Simulation summary

YTiNi2 (space group P4/mmm) was studied in r²SCAN, where its ω$_{p}$ equals 4.36 eV, its v$_{F}$,rms equals 4.35 ×10⁵ m/s, its resistivity–mean free path product (ρλ) equals 12.2 ×10⁻¹⁶ Ω m², its smallest intraband plasma frequency equals 2.85 eV, its maximum Drude plasma frequency equals 4.95 eV and its product of resistivity and electron mean free path along the most favourable axis equals 9.55 ×10⁻¹⁶ Ω m².
Within r²SCAN+rVV10, La$_{4}$As$_{2}$Cl$_{3}$ (space group No. 164) is found to have an ω$_{p}$ of 2.96 eV, a v$_{F}$,rms of 4.50 ×10⁵ m/s, a resistivity–mean free path product (ρλ) of 26.7 ×10⁻¹⁶ Ω m², a smallest intraband plasma frequency of 0.28 eV, a maximum Drude plasma frequency of 3.62 eV and a product of resistivity and electron mean free path along the most favourable axis of 17.9 ×10⁻¹⁶ Ω m².
In$_{4}$Rh (space group No. 123) was studied in r²SCAN, where its ω$_{p}$ equals 6.26 eV, its v$_{F}$,rms equals 8.19 ×10⁵ m/s, its resistivity–mean free path product (ρλ) equals 11.5 ×10⁻¹⁶ Ω m², its smallest intraband plasma frequency equals 6.09 eV, its maximum Drude plasma frequency equals 6.35 eV and its product of resistivity and electron mean free path along the most favourable axis equals 11.2 ×10⁻¹⁶ Ω m².
Within r²SCAN, AuCu$_{6}$Ni (space group No. 123) is found to have an ω$_{p}$ of 6.07 eV, a v$_{F}$,rms of 7.99 ×10⁵ m/s, a resistivity–mean free path product (ρλ) of 11.1 ×10⁻¹⁶ Ω m², a smallest intraband plasma frequency of 5.98 eV, a maximum Drude plasma frequency of 6.11 eV and a product of resistivity and electron mean free path along the most favourable axis of 11.0 ×10⁻¹⁶ Ω m².
Pd4Cu3Zn (space group I4/mmm) was studied in r²SCAN, where its ω$_{p}$ equals 5.68 eV, its v$_{F}$,rms equals 8.58 ×10⁵ m/s, its resistivity–mean free path product (ρλ) equals 13.4 ×10⁻¹⁶ Ω m², its smallest intraband plasma frequency equals 5.63 eV, its maximum Drude plasma frequency equals 5.79 eV and its product of resistivity and electron mean free path along the most favourable axis equals 12.8 ×10⁻¹⁶ Ω m².
Within r²SCAN, Ag$_{3}$PdSc$_{10}$ (space group No. 194) is found to have an ω$_{p}$ of 1.40 eV, a v$_{F}$,rms of 1.86 ×10⁵ m/s, a resistivity–mean free path product (ρλ) of 49.6 ×10⁻¹⁶ Ω m², a smallest intraband plasma frequency of 0.83 eV, a maximum Drude plasma frequency of 2.12 eV and a product of resistivity and electron mean free path along the most favourable axis of 22.3 ×10⁻¹⁶ Ω m².
Within r²SCAN+rVV10, AgPoBr4 (space group Cccm) is found to have an ω$_{p}$ of 4.16 eV, a v$_{F}$,rms of 11.5 ×10⁵ m/s, a resistivity–mean free path product (ρλ) of 32.6 ×10⁻¹⁶ Ω m², a smallest intraband plasma frequency of 0.24 eV, a maximum Drude plasma frequency of 5.11 eV and a product of resistivity and electron mean free path along the most favourable axis of 21.6 ×10⁻¹⁶ Ω m².
Cu$_{2}$TeBr (space group No. 99) was studied in r²SCAN+rVV10, where its ω$_{p}$ equals 3.67 eV, its v$_{F}$,rms equals 6.51 ×10⁵ m/s, its resistivity–mean free path product (ρλ) equals 24.2 ×10⁻¹⁶ Ω m², its smallest intraband plasma frequency equals 0.47 eV, its maximum Drude plasma frequency equals 4.48 eV and its product of resistivity and electron mean free path along the most favourable axis equals 16.3 ×10⁻¹⁶ Ω m².